Compound  Space group  Case  Method  Remark  Result
(2×1) oxygen-covered Mo(110) surface (½ ML in threefold sites)  -  reaction Hf(NMe2)4 → C8H23HfN4* + H* (by C-H scission, with the H going to the surface's O; Hf(NMe2)4 = tetrakis(dimethylamido)hafnium), lateral cell area 1.12 nm², under 10 Pa of gas  transition-state theory on rev-vdW-DF2//r²SCAN+rVV10  this method missed its lab check on sticking probabilities; crowded by its periodic images; other bonds change too; the adsorbed molecule has a nearly broken bond; with estimated vibrations  lg(k/s⁻¹) for the reaction starting from the adsorbed state, 250 °C 0.0
bare (0001) face of ruthenium  -  bis(cyclopentadienyl)ruthenium adsorbed on a full inhibitor layer of trimethoxy(propyl)silane (bound by Si(nPr)(OMe)3 → SiC6H15O3* + ½ H2; 1.9 per nm²), 1.57 nm² supercell  transition-state theory on optB88-vdW//r²SCAN+rVV10  not checked against measurements; with estimated vibrations  Arrhenius desorption activation energy of the intact molecule at 250 °C 0.75 eV; base-10 logarithm of the rate constant for desorption of the intact molecule in s⁻¹ at 150 °C 7.3; base-10 logarithm of the rate constant for desorption of the intact molecule in s⁻¹ at 250 °C 9.1; base-10 logarithm of the rate constant for desorption of the intact molecule in s⁻¹ at 350 °C 10.2
polar orthorhombic ZrO$_2$ (space group Pca2_1) with 6.25% of the cations replaced by Y and 6.25% by Nb  -  film orientation (001), biaxial strain -2%, alloy model: one Zr$_{28}$Y$_2$Nb$_2$O$_{64}$ SQS, domain state: single, tensor axes: 1 = long axis, 3 = P direction from the fluorite reference  LDA  not checked against measurements  stiffness matrix element C11 450 GPa; stiffness matrix element C22 393 GPa; stiffness matrix element C33 400 GPa; stiffness matrix element C23 152 GPa; stiffness matrix element C13 152 GPa; stiffness matrix element C12 209 GPa
gaseous CoCp(C2H4)2⁺  -  doublet, cation of: (cyclopentadienyl)bis(ethylene)cobalt  ωB97X-D3(BJ)  -  Hirshfeld spin population on each ethylene ligand 0.01
La-substituted wurtzite GaN (8.33% cation-site substitution)  -  (0001) film, -2% biaxial strain, one Ga$_{44}$La$_4$N$_{48}$ SQS  r²SCAN  not checked against measurements  thickness-extensional coupling factor squared, k_t² 0.9 %
a-InGaZnO (In:Ga:Zn = 1:3:6)  -  Ga atom (with a share of the trapped electrons; neighbours O at 1.88, 1.93 and 1.97 Å; nearest metal Zn at 2.97 Å; 1.75 Å from the defect) at an O vacancy (charge 0; the missing O was bonded to 1 In, 1 Ga and 1 Zn; nearest metals Ga at 1.7 Å, In at 1.8 Å, Zn at 2.5 Å, Zn at 3.3 Å and Zn at 3.5 Å)  LAK ΔSCF on r²SCAN geometries  not checked against measurements; a learned potential made the glass  Ga 2p core-level shift (CLS) from the mean Ga binding energy in the pristine film -0.38 eV
the reaction Ir(CH2CHCH2)* → Ir(CH2CCH2)* + H* on Ir(211)  -  -  RPBE//rev-vdW-DF2  this method puts whole depositions too far uphill  reaction energy E$_{rxn}$, non-interacting separate adsorbates 0.01 eV
gaseous SiHEt⁻  -  doublet, anion of: ethylhydridosilicon  ωB97X-D3(BJ)  -  zero-point vibrational energy 1.921 eV
TiN(111) + 1 ML O (next-layer N sites) + 1/3 ML H (on O)  -  isopropoxodimethylaluminium adsorbed, lateral cell area 0.93 nm², under 10 Pa of gas  transition-state theory on rev-vdW-DF2//r²SCAN+rVV10  not checked against measurements  log10 θ$_{eq}$ of the intact molecule at 250 °C, neglecting reactions -8.7
formation of Al(CH$_3$CH(CH$_2$)CH$_3$)2I* and Cu* from Al(CH$_3$CH(CH$_2$)CH$_3$)2* and CuI* on the Al-terminated (001) facet of θ-phase CuAl$_2$  -  -  RPBE//rev-vdW-DF2  the barrier may be too low, as DFT didn't follow the whole path  ΔE‡ from the separately adsorbed reactants 1.07 eV
gas-phase dissociative electron attachment e⁻ + ZnEt(NMe2) → Zn(NMe2) + C2H5⁻  -  -  r²SCAN-D4//ωB97X-D3(BJ)  not checked against measurements  thermochemical threshold at 0 K 3.17 eV
first intermediate in the aqueous cleavage of the In-As bond of In(OH)2(H2O)-AsH2 (a cluster model of InAs) by acetic acid  -  3 further explicit waters, etchant at 1 mol/L, a path on which the metal first binds the new group; at this point: with the bond whole and a new group other than water on the metal  B3LYP-D4/C-PCM  -  In–As(leaving group) distance 2.587 Å
single gas-phase pair of neutral Si and Pb atoms  -  lowest-energy electronic state found  scalar-relativistic r²SCAN  -  HOMO level at 1.2 Å separation -6.56 eV; HOMO level at 1.3 Å separation -6.39 eV; HOMO level at 1.4 Å separation -6.23 eV; HOMO level at 1.5 Å separation -6.07 eV; HOMO level at 1.6 Å separation -5.92 eV; HOMO level at 1.8 Å separation -5.60 eV
anatase TiO2  I41/amd  Fe on Ti's site, charge +1, spin 3/2, about D2d symmetry, nucleus: Fe with 6 O at 1.85 to 1.86 Å, part of the defect and with the most spin  r²SCAN on HSE06 geometries  a lower, rearranged state exists  net spin within the atom's Voronoi cell 2.542 electrons
F-decorated O vacancy near the interface of amorphous HfO$_2$ on amorphous InGaZnO$_4$  -  d$_{int}$ = 1.0 Å (in a-InGaZnO$_4$, from interface #1)  HSE06  one site in one model; one charge is only metastable; includes a wider rearrangement of the stack; this method missed its lab check  trap energy E$_T$ − E$_V$ for the +1/0 transition, with respect to the a-InGaZnO$_4$ valence band 4.62 eV; trap energy E$_T$ − E$_V$ for the +1/-1 transition, with respect to the a-InGaZnO$_4$ valence band 3.66 eV
hydrogen-terminated Si$_{0.5}$Ge$_{0.5}$ (100)-(2×1) with singly capped dimer atoms, modified by adding 0.8 × 10¹⁴ cm⁻² of HF  -  recoil ejection of F from the surface, fluorine at a depth of 0.76 Å from the slab's highest atom, attached through 1 F–Si bond, recoiling perpendicularly outward, 0 K, 1.22 nm² cell  r²SCAN molecular dynamics  not checked against measurements; from the kinematics of one elastic head-on hit from behind, so not a sputtering threshold  lowest helium-ion bombardment energy capable of producing the threshold recoil 14.1 eV; lowest neon-ion bombardment energy capable of producing the threshold recoil 8.12 eV; lowest argon-ion bombardment energy capable of producing the threshold recoil 9.28 eV; lowest krypton-ion bombardment energy capable of producing the threshold recoil 13.5 eV; lowest xenon-ion bombardment energy capable of producing the threshold recoil 18.4 eV; critical electron-beam energy for recoil ejection 66.0 keV
substitutional N on the O site in amorphous Ga-Zn-O (Ga:Zn = 5:1)  -  on a threefold-coordinated O site with Ga neighbors at 1.83, 1.84 and 1.92 Å in the pristine host  HSE06  a learned potential made the glass; not checked against measurements, and a related check on crystals missed; one site in one model  charge-state transition level (−/+) referenced to the VBM 1.37 eV
Ru2Si  Pnma  r2SCAN structure, axes b < a < c  LAK + Boltzmann transport with a constant mean free path  the same calculation in r2SCAN missed its lab check; a component's sign depends on the scattering that is assumed  ordinary Hall coefficient R$_0$ at 295 K in a weak field parallel to a (negative for electron-like carriers) 1.61 ×10⁻¹⁰ m³/C; low-field Hall coefficient R$_0$ for H ∥ b at T = 295 K 1.37 ×10⁻¹⁰ m³/C; ordinary part of the weak-field Hall coefficient at 295 K for H//c (R$_H$ < 0 if electron-like) -0.401 ×10⁻¹⁰ m³/C; directionally averaged low-field Hall coefficient R$_0$ at T = 295 K 0.861 ×10⁻¹⁰ m³/C
Cd-substituted ZnO in the rocksalt structure (Cd cation-site fraction 8.33%)  -  fully relaxed, single Zn$_{44}$Cd$_4$O$_{48}$ SQS  r²SCAN+rVV10  this method missed its lab check  energy relative to the wurtzite-type (B4) structure 141.4 meV per formula unit
wurtzite Al$_{0.83}$Sc$_{0.17}$N with charge-compensating vacancies on 4.17% of cation sites and 4.17% of N sites  -  fully relaxed, single Al$_{38}$Sc$_8$N$_{46}$ SQS  HSE06  -  static k value perpendicular to the c-axis at fixed strain 8.54; clamped static relative permittivity along the c axis 12.39
the gas-phase dissociative electron attachment e⁻ + HfBr(NMe2) → HfBr + NMe2⁻  -  -  CCSD(T)//ωB97X-D3(BJ)  not checked against measurements; the spin-orbit correction may lower a closed shell slightly too much  thermochemical threshold at 0 K 3.70 eV
α-Al2O3  R-3c  Br on O's site, net spin 2 μB at charge +3 and 1 μB at charge +2  r²SCAN  one charge is never the lowest (negative U); the spin is unsure; one charge would lose its carrier to a band; such energies were too low in their lab check  vertical optical emission energy, conduction band to defect, charge +3 before capture 6.20 eV; vertical valence-band-to-defect transition energy, initial charge +3 0.95 eV
B2 RhGa  -  -  RPBE + Boltzmann transport with electron-phonon scattering  the same calculation in r2SCAN missed its lab check  electron-phonon resistivity ρ$_e$-ph at T = 295 K 14.5 micro-ohm cm; electron mean free path λ at 295 K, from the ρλ product and the phonon-limited resistivity 9.86 nm
2H-MoS$_2$  No. 194  Gd substitutional on Mo (GdMo)  r²SCAN+rVV10 with HSE06 band edges  a charge may not be stable; this method missed its lab check; 4f levels left out  charge-state transition level (3−/2−) referenced to the VBM 1.41 eV; charge-state transition level (3−/2−) under the CBM 0.07 eV